Q: What does HSE12s+SOC give for a film, in (110) orientation, of intermetallic BaSr₂Zn (around 8 Å in thickness, indices relative to the ordered structure's axes, outermost Ba exchanged for K)?
A: The near-Fermi-level density of states (DOS, window half-width ≈ 0.2 eV) is 1.018 states/eV per atom.

Task: estimate the r2SCAN+rVV10+SOC result for the (100) surface of Ca2Pd2Bi (P4/mbm) (11.6 Å film) (remark: doubtful).
Answer: near-Fermi-level density of states (DOS, window half-width ≈ 0.2 eV) 0.412 states/eV per atom

Q: What does DFT-LDA give for a two-dimensional crystal of As2 Cu1 Se1 (P3m1) (layer count 1)?
A: The near-Fermi-level density of states (DOS, window half-width ≈ 0.2 eV) is 0.430 states/eV per atom.

Task: estimate the r²SCAN result for the (101̄0) facet of MgY₃N (magnesium yttrium nitride) (R3̄c) (3.9 Å thick film).
Answer: near-Fermi-level density of states (DOS, window half-width ≈ 0.2 eV) 0.995 states/eV per atom

Q: What does DFT-LDA give for La2AgSi3 (P-6m2)?
A: The near-Fermi-level density of states (DOS, window half-width ≈ 0.2 eV) is 0.574 states/eV per atom.

Q: What does HSE give for an intermetallic Y₅PtAu₄(1 0 1) slab (P4/mmm) (13.9 Å thick film)?
A: The near-Fermi-level density of states (DOS, window half-width ≈ 0.2 eV) is 0.481 states/eV per atom.

Q: What does DFT-LDA give for an intermetallic ZrCuGa(112̄0) slab (P6̄m2) (10.4 Å thick film)?
A: The near-Fermi-level density of states (DOS, window half-width ≈ 0.2 eV) is 0.726 states/eV per atom.

Task: estimate the BEEF-vdW result for a film, in (0001) orientation, of intermetallic RuIr₂Co₂ (around 10 Å in thickness, indices relative to the ordered structure's axes, outermost Ir exchanged for Ag).
Answer: near-Fermi-level density of states (DOS, window half-width ≈ 0.2 eV) 1.110 states/eV per atom, degree of spin polarisation around E_F -31.52 % and highest spin magnetic moment among all atomic sites 1.458 μ_B

Task: estimate the HSE result for the (100) surface of MoPtNi2 (I4/mmm) (7.5 Å film).
Answer: near-Fermi-level density of states (DOS, window half-width ≈ 0.2 eV) 0.535 states/eV per atom

Task: estimate the r²SCAN result for an intermetallic SrLaGa₂(0 1 0) slab (P2₁/m) (10.8 Å thick film).
Answer: near-Fermi-level density of states (DOS, window half-width ≈ 0.2 eV) 0.848 states/eV per atom

Task: estimate the HISS result for the (0 0 1) facet of HfCo₄Ge₆ (hafnium cobalt germanide) (I4̄2m) (12.8 Å thick film).
Answer: near-Fermi-level density of states (DOS, window half-width ≈ 0.2 eV) 0.282 states/eV per atom

Task: estimate the r²SCAN result for the (0 0 1) facet of MgHf₂S₄ (magnesium hafnium sulfide) (C2/m) (16.4 Å thick film).
Answer: near-Fermi-level density of states (DOS, window half-width ≈ 0.2 eV) 0.263 states/eV per atom